DFT (LDA) predicts that AlCuSSe [I2_12_12_1] (+3% biaxial strain in the (010) plane, other dimensions held) has a calculated smallest direct gap of 1.230 eV.